At the r²SCAN level, a nearest-neighbor Sb_Ge–P_Ge pair in diamond-cubic Ge (Fd-3m) (at the experimental lattice parameters, charge state 0) shows a Ge Bader charge (mean of 3 atoms, 2.6 Å from defect centre) of 0.16 e, a Ge Bader charge (mean of 3 atoms, 3.8 Å from defect centre) of -0.03 e, a Ge Bader charge (mean of 2 atoms, 4.0 Å from defect centre) of 0.00 e, a Ge Bader charge (mean of 3 atoms, 4.3 Å from defect centre) of 0.03 e, a Ge Bader charge (mean of 3 atoms, 5.0 Å from defect centre) of 0.01 e and a Ge Bader charge (mean of 3 atoms, 6.4 Å from defect centre) of -0.02 e.